First-principles data

Calculations on Cu2O5PtRu (space group P-1, No. 2) with r2SCAN+U yield a net moment of 0.00 μB/atom.
With r2SCAN meta-GGA, we obtain for AgCaSe2 (space group Fd-3m, No. 227) a net moment of 0.17 μB/atom.